Computed values

complexation reaction [Zr(OH)4(H2O)2] + NH3 ⇌ [Zr(NH3)(OH)4(H2O)] + H2O in aqueous medium | ωB97M-V/SMD//B3LYP-D4 with 12 explicit outer waters plus a DLPNO-CCSD(T) correction found without them (remark: not checked against measurements, and ωB97M-V/SMD's mean absolute error on binding constants is 1.8 log units) | logarithm of the equilibrium constant (log_10 K) at 25 °C: 2.2
substrate-free Hf0.5Zr0.5O2 film 6 cation layers thick, cut parallel to the (101) plane of the tetragonal P42/nmc crystal, indexed on a 3.6 × 3.6 × 5.2 Å cell, Hf and Zr in alternate planes, bare, doped with 1 Ge for Hf per 45 Å² cell, dopants in the outermost cation layer | r2SCAN+rVV10 (remark: not checked against measurements) | average ECN of Ge: 4.0 | average Ge–ligand distance in the first coordination shell: 1.813 angstrom | mean net atomic charge of Ge from Bader analysis: 2.40 e | mean per-bond change in bond vector at large distances from the dopants: 0.01 angstrom
aqueous equilibrium [SiO(OH)3]⁻ + C6H5NO2 ⇌ [Si(C6H4NO2)(OH)4]⁻, ligand, in any protonation state: picolinate | DLPNO-CCSD(T)/CBS//B3LYP-D4 plus ωB97M-V/SMD solvation with no outer waters (remark: not checked against measurements, and ωB97M-V/SMD's mean absolute error on binding constants is 8.1 log units) | logarithm of the equilibrium constant (log_10 K) at 25 °C: -2.3
dehydrated amorphous SiO2 with strained, exposed Si sites and 1.4 free OH/nm², C atom (in C8H11O2Si; bonded to 2 C and Si) of reacted SiPh(OMe)3 (split into C8H11O2Si (on O) and CH3O (on Si)), at a coverage of 0.69/nm² | HSE06 ΔSCF on r2SCAN+rVV10 geometries (remark: not checked against measurements; one small patch, and a learned potential made the glass; the surface is metastable, as it has a lower form; other products may be lower) | core-level C 1s binding-energy shift (relative to C bonded to 2 C and Si in gaseous SiPh(OMe)3): -0.57 eV
pristine Rh(111), N atom (in C2H6N; bonded to 2 C, and to 2 Rh of the surface) of reacted Sn(NMe2)4 (split into C6H18N3Sn (on Rh) and C2H6N (on Rh)), at a coverage of 1.01/nm² | RPBE ΔSCF on r2SCAN+rVV10 geometries (remark: its lab check passed, but had no case like this; other products may be lower) | N 1s XPS peak position on a Fermi-referenced binding-energy scale calibrated with one measured line: 398.49 eV
fluorinated beta-Ga2O3(010), 11.6 F/nm², reaction Ga* + 3 F* + H2(g) → Ga vacancy + GaHF2(g) + HF(g) at a top Ga atom (originally bonded to 3 F and 2 O), surface unit cell of 1.37 nm² | ωB97M-V//r2SCAN+rVV10 (remark: r2SCAN+rVV10 missed its lab check on which materials etch; the surface is metastable, as it has a lower form) | overall ΔE per removed atom: 5.12 eV
Mo(CF3)F4 + F⁻ channel of DEA to gaseous Mo(CF3)F5 | B2GP-PLYP-D3(BJ)//ωB97X-D3(BJ) (remark: not checked against measurements) | thermochemical threshold Eth(0 K): 0.13 eV
amorphous indium gallium zinc oxide with an atomic ratio of In:Ga:Zn = 5:1:6, O atom (bonded to 4 In at 2.07 to 2.28 Å), quenched, defect-free, sample ID 2 | LAK on r2SCAN geometries (remark: such values missed their lab check; a learned potential made the glass; the sign means little, as η is near 1) | ¹⁷O quadrupole coupling constant (C_Q): 1.85 MHz
bare Mo(110) versus amorphous SiO2 with 4.1 OH per nm², initial uptake of tricarbonyl(trimethylenemethane)ruthenium after the inhibitor pyridine (100 Pa; a full layer wherever it stays), precursor at 10 Pa | transition-state theory on optB88-vdW//r2SCAN+rVV10 (no better than guessing on published processes) (remark: r2SCAN+rVV10 missed its lab check on sticking probabilities; first steps on ideal surfaces, not a film's selectivity; one patch of a glass that a learned potential made; the reference surface relaxed to a lower form; the slab has a lower form; this approach missed its lab check on selectivity; uptake on Mo(110) may be too high) | lg of the substrate-to-substrate uptake rate ratio, Mo(110) divided by SiO2, T = 150 °C: -24.8
fluorinated m-ZrO2(001), with 7.5 bridging F per nm², after adsorbing 5.6 HF per nm², removal of one surface atom as H2O(g), surface unit cell of 1.07 nm² | r2SCAN+rVV10 (remark: not checked against measurements; a rebuilt layer, which a real surface needn't reach; an upper bound) | minimum removal energy over the sites sampled, any ligands coming from the surface: 1.21 eV
an isolated pair of neutral Y and Ag atoms, lowest electronic state found, classical scattering by the repulsive part of the potential, by centre-of-mass energy | scalar-relativistic CCSD(T) (remark: not checked against measurements; less sure, as one determinant describes the pair poorly) | transport cross-section σtr at E = 100 eV: 4.81 Å² | transport cross-section σtr at E = 300 eV: 3.09 Å² | transport cross-section σtr at E = 1000 eV: 1.78 Å² | transport cross-section σtr at E = 3000 eV: 0.943 Å²
amorphous InGaZnO4 cooled from the melt at 3 K/ps, O atom (neighbours Ga at 1.86 Å (which has 4 O), Ga at 1.98 Å (5 O), In at 2.23 Å (5 O), In at 2.26 Å (5 O); 2.31 Å from the defect) at an O vacancy holding one H (charge +1; as H on metal; the missing O was bonded to 3 In; nearest metals In at 1.9 Å, In at 2.2 Å, In at 2.3 Å, Ga at 2.9 Å and Ga at 3.5 Å) | r2SCAN (remark: not checked against measurements; a learned potential made the glass; without the cell's charged background, about 0.2 eV higher per unit of positive charge; with the core hole its sign may differ) | O 1s XPS binding energy shift (initial-state approximation) referenced to the mean of all O sites in the defect-free film: 0.48 eV | initial-state O 1s core-level shift (CLS) from the same atom's binding energy in the pristine structure: 0.72 eV